Computed values

Nb<sub>2</sub>ZrMgN<sub>4</sub> [Pmma]
functional: DFT (r2SCAN)
density: 6.89 g/cm³
cohesion energy: 6.49 eV/atom
total density of states (TDOS) at E<sub>F</sub>: 0.01 per eV per atom

Cs2BaS2 [Ibam]
functional: r2SCAN+rVV10
density: 3.62 g/cm³
energy above the convex hull of competing phases: 147 meV per atom
cohesion energy: 3.59 eV/atom

lithium tetrafluoroborate (LiBF<sub>4</sub>) [C222<sub>1</sub>]
functional: DFT (r2SCAN)
density: 2.01 g/cm³
energy above the convex hull of competing phases: 11 meV per atom
cohesion energy: 5.05 eV/atom
expt.: LiBF4 (P3121): density 1.967 g/cm³

La5Ge3C [P63/mcm]
functional: DFT (r2SCAN)
density: 6.23 g/cm³
energy above the convex hull of competing phases: 91 meV per atom
cohesion energy: 5.05 eV/atom
total density of states (TDOS) at E<sub>F</sub>: 0.96 per eV per atom

BaNa<sub>2</sub>F<sub>4</sub> [Pnma]
functional: DFT (r2SCAN)
density: 4.08 g/cm³
energy above the convex hull of competing phases: 83 meV per atom
cohesion energy: 4.50 eV/atom

NiHfH [P-1]
functional: DFT (r2SCAN)
density: 11.87 g/cm³
cohesion energy: 4.93 eV/atom
total density of states (TDOS) at E<sub>F</sub>: 0.329 per eV per atom

RuVF8 [P2/c]
functional: r2SCAN+U
density: 3.98 g/cm³
energy above the convex hull of competing phases: 37 meV per atom

KBa2IO6 [P21/c]
functional: DFT (PBE)
density: 5.22 g/cm³
energy above the convex hull of competing phases: -33 meV per atom
cohesion energy: 4.20 eV/atom

UCsF<sub>7</sub> [Pmmn]
functional: DFT (r2SCAN)
density: 4.55 g/cm³
cohesion energy: 4.83 eV/atom

cesium sodium scandium chloride (Cs<sub>2</sub>NaScCl<sub>6</sub>) [R-3m]
functional: r2SCAN+rVV10
density: 3.16 g/cm³
energy above the convex hull of competing phases: 13 meV per atom
cohesion energy: 3.94 eV/atom

BiNi<sub>2</sub>Y<sub>4</sub>Ca [I4/mcm]
functional: DFT (r2SCAN)
density: 5.94 g/cm³
energy above the convex hull of competing phases: 81 meV per atom
cohesion energy: 4.22 eV/atom
total density of states (TDOS) at E<sub>F</sub>: 0.74 per eV per atom

MnBeSiO<sub>4</sub> [Pc]
functional: r2SCAN+U
density: 3.35 g/cm³
energy above the convex hull of competing phases: 42 meV per atom